Simulation summary

When the phosphorus–vacancy complex (P$_{\mathrm{Si}}$–V$_{\mathrm{Zr}}$) in tetragonal zirconium silicate (I4$_1$/amd) (charge state -1, C1 symmetry) is calculated with HSE06 at r2SCAN's lattice, the average P–O bond length over 2 bonds to the defect P is 1.506 Å and the O-O bond distance at the defect site is 1.447 Å.